Simulation summary

K2UO2Br4 (C2/m) by r2SCAN+rVV10 shifted to the HSE06 gap -> threshold energy for direct absorption of 1 per micrometer 3.60 eV, calculated absorption edge offset above Eg 0.14 eV, threshold energy for direct absorption of 10 per micrometer 3.67 eV, coefficient of direct absorption for 589 nm light 0.00 per μm, ideal solar cell efficiency for a 0.5 μm thick absorber with direct absorption only 0.9 %
rhombohedral neodymium aluminum hydride NdAlH6 (R-3m, no. 166) by r2SCAN shifted to the HSE06 gap (remark: 4f levels left out) -> threshold energy for direct absorption of 1 per micrometer 3.78 eV, calculated absorption edge offset above Eg 0.77 eV, threshold energy for direct absorption of 10 per micrometer 4.05 eV, coefficient of direct absorption for 589 nm light 0.00 per μm, ideal solar cell efficiency for a 0.5 μm thick absorber with direct absorption only 0.2 %
monoclinic bismuth cobalt fluoride BiCo2F9 (C2, no. 5) by r2SCAN+U shifted to the HSE06 gap -> threshold energy for direct absorption of 1 per micrometer 3.35 eV, calculated absorption edge offset above Eg 0.03 eV, threshold energy for direct absorption of 10 per micrometer 3.47 eV, coefficient of direct absorption for 589 nm light 0.00 per μm, ideal solar cell efficiency for a 0.5 μm thick absorber with direct absorption only 1.8 %
trigonal HgS2O6F2 (P-3, no. 147) by r2SCAN+rVV10 shifted to the HSE06 gap -> threshold energy for direct absorption of 1 per micrometer 5.48 eV, calculated absorption edge offset above Eg 0.66 eV, threshold energy for direct absorption of 10 per micrometer 5.89 eV, coefficient of direct absorption for 589 nm light 0.00 per μm, ideal solar cell efficiency for a 0.5 μm thick absorber with direct absorption only 0.0 %
trigonal calcium cadmium tin fluoride CaCdSnF6 (P312, no. 149) by r2SCAN shifted to the HSE06 gap -> threshold energy for direct absorption of 1 per micrometer 4.55 eV, calculated absorption edge offset above Eg 0.16 eV, threshold energy for direct absorption of 10 per micrometer 4.86 eV, coefficient of direct absorption for 589 nm light 0.00 per μm, ideal solar cell efficiency for a 0.5 μm thick absorber with direct absorption only 0.0 %
Rb2LiPO4 (Cmc21) by r2SCAN shifted to the HSE06 gap -> threshold energy for direct absorption of 1 per micrometer 7.74 eV, calculated absorption edge offset above Eg 1.39 eV, threshold energy for direct absorption of 10 per micrometer 8.31 eV, coefficient of direct absorption for 589 nm light 0.00 per μm, ideal solar cell efficiency for a 0.5 μm thick absorber with direct absorption only 0.0 %
monoclinic C18H17N3S2 (P2_1, no. 4) by r2SCAN+rVV10 shifted to the HSE06 gap -> threshold energy for direct absorption of 1 per micrometer 3.16 eV, calculated absorption edge offset above Eg 0.02 eV, threshold energy for direct absorption of 10 per micrometer 3.20 eV, coefficient of direct absorption for 589 nm light 0.00 per μm, ideal solar cell efficiency for a 0.5 μm thick absorber with direct absorption only 2.8 %
YCrO3 (R-3c) by r2SCAN+U shifted to the HSE06 gap -> threshold energy for direct absorption of 1 per micrometer 4.75 eV, calculated absorption edge offset above Eg 0.20 eV, threshold energy for direct absorption of 10 per micrometer 5.40 eV, coefficient of direct absorption for 589 nm light 0.00 per μm, ideal solar cell efficiency for a 0.5 μm thick absorber with direct absorption only 0.0 %
tetragonal ZnNa2SiS4 (I-4, no. 82) by r2SCAN shifted to the HSE06 gap -> threshold energy for direct absorption of 1 per micrometer 4.55 eV, calculated absorption edge offset above Eg 0.13 eV, threshold energy for direct absorption of 10 per micrometer 5.09 eV, coefficient of direct absorption for 589 nm light 0.00 per μm, ideal solar cell efficiency for a 0.5 μm thick absorber with direct absorption only 0.0 %
orthorhombic thallium calcium chloride Tl3Ca2Cl7 (Cmmm, no. 65) by r2SCAN shifted to the HSE06 gap + spin-orbit coupling -> threshold energy for direct absorption of 1 per micrometer 4.13 eV, calculated absorption edge offset above Eg 0.21 eV, threshold energy for direct absorption of 10 per micrometer 4.76 eV, coefficient of direct absorption for 589 nm light 0.00 per μm, ideal solar cell efficiency for a 0.5 μm thick absorber with direct absorption only 0.0 %
Li7O2Cl3 (I4/mmm) by r2SCAN shifted to the HSE06 gap -> threshold energy for direct absorption of 1 per micrometer 6.86 eV, calculated absorption edge offset above Eg 0.28 eV, threshold energy for direct absorption of 10 per micrometer 7.14 eV, coefficient of direct absorption for 589 nm light 0.00 per μm, ideal solar cell efficiency for a 0.5 μm thick absorber with direct absorption only 0.0 %
RaZrV2O8 (P-3m1) by r2SCAN shifted to the HSE06 gap -> threshold energy for direct absorption of 1 per micrometer 4.81 eV, calculated absorption edge offset above Eg 0.26 eV, threshold energy for direct absorption of 10 per micrometer 4.90 eV, coefficient of direct absorption for 589 nm light 0.00 per μm, ideal solar cell efficiency for a 0.5 μm thick absorber with direct absorption only 0.0 %
CsSr2Cl5 (Immm) by r2SCAN+rVV10 shifted to the HSE06 gap -> threshold energy for direct absorption of 1 per micrometer 6.59 eV, calculated absorption edge offset above Eg 0.39 eV, threshold energy for direct absorption of 10 per micrometer 7.54 eV, coefficient of direct absorption for 589 nm light 0.00 per μm, ideal solar cell efficiency for a 0.5 μm thick absorber with direct absorption only 0.0 %
trigonal potassium cadmium iridium chloride KCdIrCl6 (P312, no. 149) by r2SCAN+rVV10 shifted to the HSE06 gap -> threshold energy for direct absorption of 1 per micrometer 3.92 eV, calculated absorption edge offset above Eg 0.15 eV, threshold energy for direct absorption of 10 per micrometer 5.49 eV, coefficient of direct absorption for 589 nm light 0.00 per μm, ideal solar cell efficiency for a 0.5 μm thick absorber with direct absorption only 0.1 %
orthorhombic Fr3IF2 (Immm, no. 71) by r2SCAN shifted to the HSE06 gap + spin-orbit coupling -> threshold energy for direct absorption of 1 per micrometer 4.52 eV, calculated absorption edge offset above Eg 0.12 eV, threshold energy for direct absorption of 10 per micrometer 5.61 eV, coefficient of direct absorption for 589 nm light 0.00 per μm, ideal solar cell efficiency for a 0.5 μm thick absorber with direct absorption only 0.0 %
trigonal ordered Rb1.5Na0.5MnCl4 (P-3m1, no. 164) by r2SCAN+U+rVV10 shifted to the HSE06 gap -> threshold energy for direct absorption of 1 per micrometer 5.53 eV, calculated absorption edge offset above Eg 0.21 eV, threshold energy for direct absorption of 10 per micrometer 6.63 eV, coefficient of direct absorption for 589 nm light 0.00 per μm, ideal solar cell efficiency for a 0.5 μm thick absorber with direct absorption only 0.0 %
orthorhombic BiGd3O4Cl4 (Amm2, no. 38) by r2SCAN shifted to the HSE06 gap -> threshold energy for direct absorption of 1 per micrometer 5.49 eV, calculated absorption edge offset above Eg 0.30 eV, threshold energy for direct absorption of 10 per micrometer 5.87 eV, coefficient of direct absorption for 589 nm light 0.00 per μm, ideal solar cell efficiency for a 0.5 μm thick absorber with direct absorption only 0.0 %
rhombohedral KTe3O6F (R-3, no. 148) by r2SCAN shifted to the HSE06 gap -> threshold energy for direct absorption of 1 per micrometer 4.60 eV, calculated absorption edge offset above Eg 0.13 eV, threshold energy for direct absorption of 10 per micrometer 4.93 eV, coefficient of direct absorption for 589 nm light 0.00 per μm, ideal solar cell efficiency for a 0.5 μm thick absorber with direct absorption only 0.0 %
tetragonal sodium beryllium titanium sulfide Na2BeTiS4 (I-4, no. 82) by r2SCAN shifted to the HSE06 gap -> threshold energy for direct absorption of 1 per micrometer 3.39 eV, calculated absorption edge offset above Eg 0.13 eV, threshold energy for direct absorption of 10 per micrometer 3.52 eV, coefficient of direct absorption for 589 nm light 0.00 per μm, ideal solar cell efficiency for a 0.5 μm thick absorber with direct absorption only 1.7 %
tetragonal CeAsO4 (I4_1/amd, no. 141) by r2SCAN+U shifted to the HSE06 gap -> threshold energy for direct absorption of 1 per micrometer 5.55 eV, calculated absorption edge offset above Eg 1.98 eV, threshold energy for direct absorption of 10 per micrometer 7.19 eV, coefficient of direct absorption for 589 nm light 0.00 per μm, ideal solar cell efficiency for a 0.5 μm thick absorber with direct absorption only 0.1 %
triclinic sodium magnesium manganese oxide NaMgMn2O4 (P-1, no. 2) by r2SCAN+U shifted to the HSE06 gap -> threshold energy for direct absorption of 1 per micrometer 3.22 eV, calculated absorption edge offset above Eg 0.41 eV, threshold energy for direct absorption of 10 per micrometer 4.96 eV, coefficient of direct absorption for 589 nm light 0.00 per μm, ideal solar cell efficiency for a 0.5 μm thick absorber with direct absorption only 2.2 %
Zn2PCl (I-42d) by r2SCAN shifted to the HSE06 gap -> threshold energy for direct absorption of 1 per micrometer 3.12 eV, calculated absorption edge offset above Eg 0.17 eV, threshold energy for direct absorption of 10 per micrometer 3.85 eV, coefficient of direct absorption for 589 nm light 0.00 per μm, ideal solar cell efficiency for a 0.5 μm thick absorber with direct absorption only 3.1 %
orthorhombic plutonium fluoride PuF4 (Fmmm, no. 69) by r2SCAN+rVV10 shifted to the HSE06 gap -> threshold energy for direct absorption of 1 per micrometer 3.99 eV, calculated absorption edge offset above Eg 0.07 eV, threshold energy for direct absorption of 10 per micrometer 5.80 eV, coefficient of direct absorption for 589 nm light 0.00 per μm, ideal solar cell efficiency for a 0.5 μm thick absorber with direct absorption only 0.0 %
monoclinic Ti3MgLa2Sr2O12 (P2_1/c, no. 14) by r2SCAN shifted to the HSE06 gap -> threshold energy for direct absorption of 1 per micrometer 3.83 eV, calculated absorption edge offset above Eg 0.54 eV, threshold energy for direct absorption of 10 per micrometer 4.35 eV, coefficient of direct absorption for 589 nm light 0.00 per μm, ideal solar cell efficiency for a 0.5 μm thick absorber with direct absorption only 0.3 %
trigonal lithium strontium technetium hydride LiSr2TcH6 (P-3m1, no. 164) by r2SCAN shifted to the HSE06 gap -> threshold energy for direct absorption of 1 per micrometer 3.06 eV, calculated absorption edge offset above Eg 0.28 eV, threshold energy for direct absorption of 10 per micrometer 3.26 eV, coefficient of direct absorption for 589 nm light 0.00 per μm, ideal solar cell efficiency for a 0.5 μm thick absorber with direct absorption only 3.7 %
orthorhombic TeO2 (Fdd2, no. 43) by r2SCAN shifted to the HSE06 gap -> threshold energy for direct absorption of 1 per micrometer 5.18 eV, calculated absorption edge offset above Eg 0.78 eV, threshold energy for direct absorption of 10 per micrometer 5.22 eV, coefficient of direct absorption for 589 nm light 0.00 per μm, ideal solar cell efficiency for a 0.5 μm thick absorber with direct absorption only 0.0 %
monoclinic ordered Na0.5Li0.5PuBr4 (P2/m, no. 10) by r2SCAN+rVV10 shifted to the HSE06 gap -> threshold energy for direct absorption of 1 per micrometer 3.92 eV, calculated absorption edge offset above Eg 0.48 eV, threshold energy for direct absorption of 10 per micrometer 5.37 eV, coefficient of direct absorption for 589 nm light 0.00 per μm, ideal solar cell efficiency for a 0.5 μm thick absorber with direct absorption only 0.3 %
monoclinic Co3TeO6 (C2/c, no. 15) by r2SCAN+U shifted to the HSE06 gap -> threshold energy for direct absorption of 1 per micrometer 3.43 eV, calculated absorption edge offset above Eg 0.65 eV, threshold energy for direct absorption of 10 per micrometer 4.25 eV, coefficient of direct absorption for 589 nm light 0.00 per μm, ideal solar cell efficiency for a 0.5 μm thick absorber with direct absorption only 2.0 %
triclinic C9H24Cl2N2O (P-1, no. 2) by r2SCAN+rVV10 shifted to the HSE06 gap -> threshold energy for direct absorption of 1 per micrometer 7.02 eV, calculated absorption edge offset above Eg 0.10 eV, threshold energy for direct absorption of 10 per micrometer 7.61 eV, coefficient of direct absorption for 589 nm light 0.00 per μm, ideal solar cell efficiency for a 0.5 μm thick absorber with direct absorption only 0.0 %
C7H10BrNO4S (P-1) by r2SCAN+rVV10 shifted to the HSE06 gap -> threshold energy for direct absorption of 1 per micrometer 5.21 eV, calculated absorption edge offset above Eg 0.24 eV, threshold energy for direct absorption of 10 per micrometer 5.25 eV, coefficient of direct absorption for 589 nm light 0.00 per μm, ideal solar cell efficiency for a 0.5 μm thick absorber with direct absorption only 0.0 %
tetragonal ordered Cs0.5Li0.5Cl (P4/nmm, no. 129) by r2SCAN+rVV10 shifted to the HSE06 gap -> threshold energy for direct absorption of 1 per micrometer 6.89 eV, calculated absorption edge offset above Eg 0.25 eV, threshold energy for direct absorption of 10 per micrometer 7.34 eV, coefficient of direct absorption for 589 nm light 0.00 per μm, ideal solar cell efficiency for a 0.5 μm thick absorber with direct absorption only 0.0 %
hexagonal Sr4OI6 (P6_3mc, no. 186) by r2SCAN+rVV10 shifted to the HSE06 gap -> threshold energy for direct absorption of 1 per micrometer 4.91 eV, calculated absorption edge offset above Eg 0.12 eV, threshold energy for direct absorption of 10 per micrometer 5.30 eV, coefficient of direct absorption for 589 nm light 0.00 per μm, ideal solar cell efficiency for a 0.5 μm thick absorber with direct absorption only 0.0 %